Simulation summary

DFT-r2SCAN gives H at the Σ5 symmetric tilt grain boundary on the (210) plane with [001] tilt axis in fcc Au (area per solute atom of 0.76 nm²) (remark: this method missed its lab check) an impurity segregation energy at the preferred site with respect to an interstitial position in bulk Au (negative = exothermic) of -0.38 eV.